First-principles data

| Formula | Symmetry | Theory | Result |
|---|---|---|---|
| Rb3Ta2NCl10 | I4/mmm, #139 | r2SCAN+rVV10 | hole effective mass in the ab plane 3.6 m_e; effective mass of holes in the c direction 2.8 m_e |
| Rb3TbDy2O6 | C2/m, #12 | r²SCAN | m*_h,a 1.9 m_e; b-axis hole mass m_h,b 2.0 m_e; hole effective mass perpendicular to the ab plane 3.6 m_e |
| Na2Pt(SeO3)2 | C2/m, #12 | r²SCAN | b-axis hole mass m_h,b 2.5 m_e |
| C10H10Br2O2 | Cc | r2SCAN+rVV10 | m_h* (24° from a) 1.5 m_e; hole effective mass at 9° from [101] 6.4 m_e |
| GaCrSe3 | P21/m | r2SCAN+rVV10 | b-axis hole mass m_h,b 0.42 m_e; hole effective mass at 3 degrees from the direction perpendicular to the bc plane 2.7 m_e; hole effective mass at 3 degrees from the crystallographic c direction 14 m_e |
| monoclinic double perovskite Lu2NiMnO6 | - | r2SCAN+U | hole effective mass at 15° from the normal to the ab plane 3.1 m_e; b-axis hole mass m_h,b 3.2 m_e; m_h* (15° from a) 4.1 m_e |
| Ag2HgIrF8 | P2/m, #10 | r²SCAN | hole effective mass at 3° from [10−1] 4.5 m_e; hole effective mass at 11° from [101] 6.6 m_e; b-axis hole mass m_h,b 24 m_e |
| In7Te10 | R32, #155 | r2SCAN+rVV10 | hole effective mass in the ab plane 2.7 m_e; effective mass of holes in the c direction 2.8 m_e |
| C4H7NO4 (aminosuccinic acid) | C2/c, #15 | r2SCAN+rVV10 | m_h* (10° from a) 1.6 m_e; hole effective mass at 10° from the normal to the ab plane 4.0 m_e |
| C14H13N5OZn | P-1, #2 | r2SCAN+rVV10 | hole effective mass at 4° from [1−11] 2.3 m_e; m_h* (25° from a) 9.4 m_e |
| Zn3ScGaO6 | R3m, #160 | r²SCAN | hole effective mass in the ab plane 1.5 m_e |
| C15H12N2OS | P-1, #2 | r2SCAN+rVV10 | m_h* (8° from a) 2.1 m_e; hole effective mass at 13° from [1−11] 4.2 m_e |
| LiAl5Se8 | P-42m, #111 | r2SCAN+rVV10 | hole effective mass in the ab plane 0.70 m_e |
| V2Te2O7F2 | P-1, #2 | r2SCAN+U+rVV10 | hole effective mass at 21 degrees from the crystallographic c direction 5.6 m_e; hole effective mass at 21 degrees from the direction perpendicular to the bc plane 18 m_e; m_h* (4° from b*) 38 m_e |
| Rb2Ti(PO4)2 | P-3, #147 | r²SCAN | hole effective mass in the ab plane 10 m_e |
| RbTaTeO6 | Imma, #74 | r²SCAN | b-axis hole mass m_h,b 1.1 m_e; effective mass of holes in the c direction 4.9 m_e; m*_h,a 8.4 m_e |